r2SCAN+rVV10 gives tetragonal ZrO₂(001) on top of tetragonal Na₄OI₂(001) an ideal work of separation (W_sep) of 0.252 J/m², a shortest distance across the interface of 2.62 Å and an interface dipole of 0.460 eV.
r2SCAN+rVV10 gives monoclinic Bi₂O₃(111̄) on top of GaSe(0001) (P6₃/mmc) an ideal work of separation (W_sep) of 0.280 J/m², a shortest distance across the interface of 3.36 Å and an interface dipole of -0.0769 eV.
r2SCAN+rVV10 gives tetragonal Ba₄As₂O(001) on top of hexagonal CdSe(112̄0) an ideal work of separation (W_sep) of 0.941 J/m², a shortest distance across the interface of 2.65 Å and an interface dipole of -2.51 eV.
r2SCAN+rVV10 gives Im-3m Nb(100) on R-3m AgScO2(01-12) (remark: this method failed a lab check: work of separation) an ideal work of separation (W_sep) of 2.75 J/m².
r2SCAN+rVV10 gives hexagonal Ti₂AlN(0001) on top of tetragonal Sr₂Nb₅O₉(001) an ideal work of separation (W_sep) of 2.30 J/m², a shortest distance across the interface of 2.08 Å and a contact potential difference of 1.92 eV.
r2SCAN+rVV10 predicts that Fm-3m Pb(100) on P63/mmc Pt2B(0001) has an ideal work of separation (W_sep) of 2.57 J/m², a shortest distance across the interface of 2.78 Å and a contact potential difference of -1.60 eV.
r2SCAN+rVV10 gives Fddd Sc2Se3(001) on Fm-3m CaTe(100) an ideal work of separation (W_sep) of 0.495 J/m², a shortest distance across the interface of 2.89 Å and an interface dipole of 0.717 eV.
r2SCAN+rVV10 predicts that P63/mmc Mg(10-11) on R-3m CdCN2(01-12) (remark: this method failed a lab check: work of separation) has an ideal work of separation (W_sep) of 1.49 J/m².